* CrGe2MoTe6, two-dimensional crystal, +1% uniaxial strain in its plane, at right angles to a shortest lattice vector: rVV10 VBM depth below vacuum 5.1 eV
* Cd3Hg2Te6Zn (P3m1): DFT (PBE) average volume per atom 35 Å3/atom
* Sc2GaAlO6 (Cm): MACE-MPA-0 (machine-learned potential) average volume per atom 11 Å3/atom
* HfMo2N3 (C2/m): PET-MAD-S 1.6 (machine-learned potential) (remark: without LO-TO splitting) highest-frequency Γ mode without LO–TO splitting 578 cm-1
* BaSrW2O8 (I-4), +0.75% biaxial strain in the (001) plane: DFT (PBEsol) out-of-plane strain normal to (001) -0.736 %
* Al3AsGa3P5 (Pmm2), -0.5% uniaxial strain along [100]: DFT (PBE) hole effective mass m_h* harmonically averaged over directions 0.273 m0, energy difference ΔE with respect to the unstrained lattice 0.226 meV per atom, σ_uniaxial (tensile > 0) -0.631 GPa
* CdCu (Pm-3m), +1.5% biaxial strain in the (001) plane: r2SCAN meta-GGA average volume per atom 16 Å3/atom
* Li2InPb (Fm-3m), +3% biaxial strain in the (001) plane: r2SCAN meta-GGA average volume per atom 21 Å3/atom
* BiLiMg (F-43m): SevenNet-0 (machine-learned potential) G_H 6.31 GPa, E_VRH 17.78 GPa, c11 37.69 GPa, c12 29.99 GPa, c44 8.78 GPa, VRH Poisson's ratio 0.409
* In2SSe, two-dimensional crystal: PW91 (remark: doubtful) VBM depth below vacuum 6.3 eV
* Al5P4Sb (I-4): DFT (PBEsol) formation energy from the elements -0.5 eV/atom
* Mo2W (C2/m), +2% biaxial strain in the (001) plane: DFT (PBEsol) longest W–X distance (X = first-shell neighbor) 2.776 angstrom, out-of-plane strain normal to (001) -1.685 %
* Cu2Mn2AsP (P4mm): SevenNet-l3i5 (machine-learned potential) (remark: not the ground state; without LO-TO splitting) highest-frequency Γ mode without LO–TO splitting 347 cm-1
* PtSi2Zr (Pmn21), +2.4% biaxial strain in the (010) plane: DFT (PBE) longest Zr–X distance (X = first-shell neighbor) 3.620 angstrom, out-of-plane strain normal to (010) -2.380 %
* OZr3 (R-3c): DFT-LDA (remark: doubtful: it includes the strain energy of another functional's geometry) formation energy from the elements -1.6 eV/atom
* Al2Au2Th (P4/nmm), +1.5% biaxial strain in the (110) plane: optB86b-vdW average volume per atom 20 Å3/atom
* AsBrCu2 (R3m): MACE-MPA-0 (machine-learned potential) (remark: doubtful: it relaxed to a cell whose proportions differ from the given one's by over 8%; without LO-TO splitting) highest-frequency Γ mode without LO–TO splitting 208 cm-1
* AgCl2Li (R-3m), -1% uniaxial strain along [0001]: PET-MAD-S 1.6 (machine-learned potential) average volume per atom 19 Å3/atom
* As2In3Sb (P3m1): PET-OMAD-S (machine-learned potential) formation energy from the elements -0.1 eV/atom
* MgO5Sn2 (Cmcm): PW91 formation energy from the elements -1.8 eV/atom
* GaB3N3P (P3m1), on the lattice of AlB3N3P: PBE+D3(BJ) mean nearest-neighbour distance 1.695 angstrom, mean Ga-site bond distance (CN = 3) 1.777 angstrom
* HfS2Se2Sn, two-dimensional crystal: HSE06 hybrid DFT (remark: doubtful: the step to a band edge, which was taken from another method's bands, may not hold here) electron affinity χ 6.2 eV
* GeO8Si2Zr (Imm2): MS2 m_e* 0.41 m0
* Na2LiNi3O6 (P-1), -4.5% biaxial strain in the (010) plane: DFT (PBEsol) density of states within about 0.4 eV of the Fermi energy 0.391 states/eV per atom, spin polarization ratio near the Fermi energy 81.89 %, largest atomic spin magnetic moment 0.773 μB, energy difference ΔE with respect to the unstrained lattice 28.33 meV per atom, average in-plane stress (σ_xx + σ_yy)/2 (tensile > 0) -11.50 GPa
* SnSi5 (P3m1): DFT (PBE) average volume per atom 23 Å3/atom
* In2Ga2SeTe3 (Fmm2), +3% biaxial strain in the (100) plane, other dimensions held: r2SCAN meta-GGA theoretical electronic band gap 0.8 eV
* SnSiO4 (Cmmm): GW (G0W0@LDA) theoretical electronic band gap 3.8 eV
* Ba4KOSb3 (I4/mcm), -0.75% biaxial strain in the (010) plane: SevenNet-l3i5 (machine-learned potential) average volume per atom 37 Å3/atom
* Cd2ZnS2Se (I-4m2): PBE0@PBE theoretical lowest direct bandgap 2.721 eV
* Ag2CdSe4Si (I-4): PET-MAD-S 1.6 (machine-learned potential) minimum optical phonon frequency ω_min at the Γ point (imaginary modes negative) 19.25 cm-1
* Fe2Ni3Pt3 (P4mm): PET-OMat-S (machine-learned potential) formation energy from the elements -0.1 eV/atom
* BaGeK2O4 (I-4): SevenNet-0 (machine-learned potential) (remark: without LO-TO splitting) highest-frequency Γ mode without LO–TO splitting 681 cm-1